Task: estimate the DFT-r2SCAN result for trigonal Pd1 Pt2 Se6 (No. 162) (remark: doubtful: it includes the strain energy of another functional's geometry).
Answer: E_f -0.40 eV/atom

Q: What does PET-OMat-S (machine-learned potential) give for monoclinic Al4 Co6 Ga2 In1 Zn1 (No. 12)?
A: The E_f is -0.27 eV/atom.